{"compound": "ZnPbBr4", "space_group": "P2/m", "method": "M06-2X", "calculated electronic band gap [eV]": 5.72}
{"compound": "HfZrTi2S8", "space_group": "P3m1", "system": "[11-20] axis strained uniaxially by -2%", "method": "LDA", "V/N [Å³/atom]": 18.8}